Formula & Space group & System & Functional & Remark & Result \\
\hline
BaPb$_5$S$_6$ & C2/m & - & r2SCAN+rVV10 & - & mean force-constant self-term for Ba 84 N/m; mean force-constant self-term for Pb 50 N/m; mean force-constant self-term for S 58 N/m \\
Cu$_3$(TeO$_3$)$_2$Br$_2$ & C2/m & - & r2SCAN+rVV10 & - & ω$_{max}$ 805 cm^-1; arithmetic mean of the phonon frequencies 293 cm^-1; θ$_D$ (from mean phonon frequency) 561 K; largest gap in the vibrational density of states (VDOS) 76 cm^-1; ZPE 54.4 meV/atom; specific heat at constant volume at 298 K 0.376 kJ/(kg K) \\
Ba$_2$S$_3$ & I4$_1$md & hole-type charge carriers & r2SCAN+SOC & - & maximum PF/τ at 300 K 14 ×10¹⁰ W/(m K² s); maximum PF/τ at 600 K 22 ×10¹⁰ W/(m K² s); maximum PF/τ at 900 K 25 ×10¹⁰ W/(m K² s) \\
Bi2MgTiO6 & R3 & at 300 K & DFT-r2SCAN & - & intragranular κ$_{lat}$ along the a axis (grain size 100 nm) 2.0 W/(m K); lattice thermal conductivity along the b axis within a single 100 nm grain 2.0 W/(m K); c-axis lattice thermal conductivity of a single 100 nm grain 1.7 W/(m K) \\
MgCd$_2$ZnO$_4$ & Imma & - & DFT-r2SCAN & - & vibrational Helmholtz free energy at 50 K 50 meV/atom; vibrational Helmholtz free energy at 100 K 48 meV/atom; vibrational Helmholtz free energy at 200 K 37 meV/atom; vibrational Helmholtz free energy at 298 K 17 meV/atom; vibrational Helmholtz free energy at 600 K -85 meV/atom; vibrational Helmholtz free energy at 1000 K -277 meV/atom \\
CuAu-I ordered InGaAs$_2$ & - & - & DFT-r2SCAN & - & binding energy E$_b$ of the Frohlich hole polaron 4 meV; Fröhlich polaron binding energy E$_p$ (electron) 1 meV \\
SnB$_2$O$_3$F$_2$ & P31m & - & DFT-r2SCAN & - & V/N 10.5 A^3/atom \\
jeppeite (potassium hexatitanate) & C2/m & - & DFT-HSE06 & - & optical dielectric constant 4.37; index of refraction 2.09; optical anisotropy Δn 0.225; electronic zero-frequency reflectivity R(0) 0.125; electronic polarisability 33.7 Å³ per formula unit \\
Ag$_3$PTe$_4$ & Pmn2$_1$ & - & r2SCAN+SOC & The undoped crystal's own electrons and holes change the coefficient by 10 μV/K or more up to 10¹⁸ per cm³ at 300 K, up to 10¹⁹ at 600 K and up to 10²⁰ at 900 K, and the second set's often at heavier doping and lower temperature too. Those values hang on the gap, and on giving electrons and holes the same relaxation time. r2SCAN usually makes a gap too narrow. HSE06 gives these bands a gap of 0.52 eV & thermoelectric power of the undoped crystal parallel to the c axis at 300 K -182 μV K⁻¹; thermoelectric power of the undoped crystal parallel to the c axis at 600 K -109 μV K⁻¹; thermoelectric power of the undoped crystal parallel to the c axis at 900 K -68 μV K⁻¹ \\
wolframite-type manganese molybdate & - & at T = 600 K & r2SCAN+U & - & a-axis lattice thermal conductivity 2.5 W/(m K); κ$_{lat}$ (b axis) 1.6 W/(m K); lattice thermal conductivity κ$_l$ in the c direction 3.8 W/(m K) \\
Al$_6$Ge$_5$ & R$\bar{3}$c & - & HSE06+SOC & - & 600 K conductivity-to-relaxation-time ratio (undoped) 0.0066 ×10¹⁸ per Ω m s; 900 K conductivity-to-relaxation-time ratio (undoped) 0.15 ×10¹⁸ per Ω m s \\
BaAg$_2$S$_2$ & I4$_1$/amd & - & r2SCAN and r2SCAN+rVV10 & - & static k value 12.2 \\
Cs$_4$Mn$_2$PdF$_{12}$ & I4$_1$/amd & - & r2SCAN+U and HSE06 & - & static k value 6.4 \\
Mg$_3$PdAg$_2$ & P4/mmm & - & DFT-r2SCAN & - & relative increase in electrical resistivity with temperature at 300 K 0.35 % per K; resistivity ρ at T = 77 K 0.83 micro-ohm cm; lowest 8 nm nanowire resistivity among the three axes at 300 K 13 micro-ohm cm; current-weighted electron mean free path at 300 K 23 nm; Drude relaxation time at 300 K 18 fs; carrier thermal conductivity at 300 K according to the Wiedemann–Franz law 170 W/(m K) \\
AgNO3 & R3c & electrons & r2SCAN+SOC & - & thermopower at 300 K for a doping level of 1e+18 cm⁻³ -582 μV K⁻¹; thermopower at 300 K for a doping level of 1e+19 cm⁻³ -384 μV K⁻¹; thermopower at 300 K for a doping level of 1e+20 cm⁻³ -195 μV K⁻¹; thermopower at 300 K for a doping level of 1e+21 cm⁻³ -58 μV K⁻¹ \\
BeSnAsP & Cc & at T = 300 K & DFT-r2SCAN & - & cubic anharmonicity of the forces at classical thermal amplitudes as a percentage of the harmonic term 16; percentage share of four-phonon interactions in the scattering of heat-conducting phonons 6; wave-like tunneling share of κ$_L$ in percent 0.00 \\